Q: What does r2SCAN give for Sc2Ge2S7 [C2/m]?
A: The density is 2.977 g/cm³, the mean distance to the nearest neighbour is 2.270 Å, the lattice constant a is 8.457 Å, the lattice constant b is 10.52 Å, the lattice constant c is 5.904 Å and the β of the conventional cell is 102.7 °.

Task: estimate the r2SCAN result for Pb2CdS3 [Immm].
Answer: density 7.025 g/cm³, mean distance to the nearest neighbour 2.806 Å, lattice constant a 4.058 Å, lattice constant b 5.896 Å, lattice constant c 12.31 Å and mean distance from the Cd site to its 6 nearest neighbours 2.802 Å

Q: What does PBEsol give for BaNd2O4 [Cmcm]?
A: The density is 7.020 g/cm³, the mean distance to the nearest neighbour is 2.352 Å, the lattice constant a is 3.511 Å, the lattice constant b is 11.57 Å, the lattice constant c is 11.41 Å and the mean distance from the Nd site to its 6 nearest neighbours is 2.369 Å.

Q: What does r2SCAN give for Ti2Ge [I4/mcm]?
A: The density is 5.772 g/cm³, the mean distance to the nearest neighbour is 2.616 Å, the lattice constant a is 6.178 Å, the lattice constant c is 5.076 Å and the mean distance from the Ti site to its 15 nearest neighbours is 3.023 Å.

Q: What does r2SCAN give for PtRh5Al6 [Cmmm]?
A: The density is 8.992 g/cm³, the mean distance to the nearest neighbour is 2.578 Å, the lattice constant a is 4.145 Å, the lattice constant b is 12.44 Å, the lattice constant c is 6.243 Å and the mean distance from the Rh site to its 8 nearest neighbours is 2.590 Å.

Task: estimate the PBEsol result for GeSiO3 [P2/c].
Answer: density 3.494 g/cm³, mean distance to the nearest neighbour 1.677 Å, lattice constant a 11.40 Å, lattice constant b 6.808 Å, lattice constant c 12.77 Å and β of the conventional cell 121.1 °

Task: estimate the r2SCAN result for Ba2IrPdIn4 [Amm2].
Answer: density 8.005 g/cm³, mean distance to the nearest neighbour 2.886 Å, lattice constant a 8.048 Å, lattice constant b 4.548 Å and mean distance from the Pd site to its 9 nearest neighbours 3.021 Å

Q: What does PBEsol give for Li2PbO3 [Cmc21]?
A: The density is 5.967 g/cm³, the mean distance to the nearest neighbour is 1.971 Å, the lattice constant a is 10.25 Å, the lattice constant b is 5.632 Å, the lattice constant c is 5.189 Å and the mean distance from the Pb site to its 4 nearest neighbours is 2.094 Å.

Q: What does r2SCAN give for PbMgSe2 [C2/m]?
A: The density is 6.449 g/cm³, the mean distance to the nearest neighbour is 2.846 Å, the lattice constant a is 13.63 Å, the lattice constant b is 4.106 Å, the lattice constant c is 7.297 Å and the β of the conventional cell is 100.8 °.

Task: estimate the PBEsol result for Na2CdGeS4 [I-42m].
Answer: density 3.017 g/cm³, mean distance to the nearest neighbour 2.391 Å, lattice constant a 5.524 Å, lattice constant c 12.96 Å and mean distance from the Na site to its 4 nearest neighbours 2.711 Å

Q: What does r2SCAN give for Ba4Mg3Al [P4/mmm]?
A: The density is 3.348 g/cm³, the mean distance to the nearest neighbour is 3.711 Å, the lattice constant a is 4.285 Å, the lattice constant c is 17.54 Å and the mean distance from the Al site to its 8 nearest neighbours is 3.609 Å.

Task: estimate the PBEsol result for Zr8V [I4/mmm].
Answer: density 6.847 g/cm³, mean distance to the nearest neighbour 2.938 Å, lattice constant a 10.98 Å, lattice constant c 3.142 Å and mean distance from the Zr site to its first shell of neighbours 3.158 Å

Task: estimate the HSE06 result for ordered MgSi0.5Ge0.5O3 [C2/m].
Answer: density 4.755 g/cm³, mean distance to the nearest neighbour 1.866 Å, lattice constant a 9.209 Å, lattice constant b 2.742 Å, lattice constant c 6.787 Å and β of the conventional cell 91.52 °

Q: What does HSE06 give for ordered Ba0.25Ca0.75Se [Cmmm]?
A: The density is 4.131 g/cm³, the mean distance to the nearest neighbour is 3.013 Å, the lattice constant a is 8.682 Å, the lattice constant b is 12.26 Å, the lattice constant c is 4.330 Å and the mean distance from the Se site to its 6 nearest neighbours is 3.068 Å.

Task: estimate the PBEsol result for LaHg2Cd [Fm-3m].
Answer: density 11.17 g/cm³, mean distance to the nearest neighbour 3.159 Å, lattice constant a 7.294 Å and mean distance from the Cd site to its 8 nearest neighbours 3.159 Å

Q: What does r2SCAN give for Sc4SiSe2S [Pmmm]?
A: The density is 4.174 g/cm³ and the mean distance to the nearest neighbour is 2.684 Å.

Task: estimate the HSE06+D3 result for SbTeBr [P3m1].
Answer: density 5.464 g/cm³, mean distance to the nearest neighbour 2.971 Å, lattice constant a 4.174 Å, lattice constant c 6.631 Å and mean distance from the Te site to its 3 nearest neighbours 2.945 Å

Q: What does r2SCAN give for Ti3Mo4 [I4/mmm]?
A: The density is 7.834 g/cm³, the mean distance to the nearest neighbour is 2.703 Å, the lattice constant a is 3.141 Å, the lattice constant c is 22.66 Å and the mean distance from the Ti site to its 8 nearest neighbours is 2.801 Å.

Q: What does r2SCAN give for AlSb2GaN4 [I-4]?
A: The density is 5.718 g/cm³, the mean distance to the nearest neighbour is 2.011 Å, the lattice constant a is 4.991 Å, the lattice constant c is 9.240 Å and the mean distance from the Sb site to its 4 nearest neighbours is 2.325 Å.

Task: estimate the PBEsol result for Pt5Ag [P-62m].
Answer: density 19.57 g/cm³, mean distance to the nearest neighbour 2.744 Å, lattice constant a 4.789 Å, lattice constant c 4.628 Å and mean distance from the Ag site to its 12 nearest neighbours 2.802 Å

Task: estimate the r2SCAN result for Al2LiAgO4 [P-6m2].
Answer: density 4.665 g/cm³, mean distance to the nearest neighbour 1.878 Å, lattice constant a 2.872 Å, lattice constant c 11.60 Å and mean distance from the Li site to its 2 nearest neighbours 1.758 Å

Q: What does rev-vdW-DF2 give for VIrSe4 [C2/m]?
A: The density is 7.672 g/cm³, the mean distance to the nearest neighbour is 2.504 Å, the lattice constant a is 12.75 Å, the lattice constant b is 3.564 Å, the lattice constant c is 5.962 Å and the β of the conventional cell is 116.7 °.

Q: What does PBEsol give for NaBaAgGeS4 [I-4]?
A: The density is 4.128 g/cm³, the mean distance to the nearest neighbour is 2.455 Å, the lattice constant a is 6.929 Å, the lattice constant c is 7.859 Å and the mean distance from the Ge site to its 4 nearest neighbours is 2.225 Å.

Q: What does r2SCAN give for IrNi6Ag [P4/mmm]?
A: The density is 11.37 g/cm³, the mean distance to the nearest neighbour is 2.532 Å, the lattice constant a is 3.632 Å, the lattice constant c is 7.223 Å and the mean distance from the Ag site to its 12 nearest neighbours is 2.592 Å.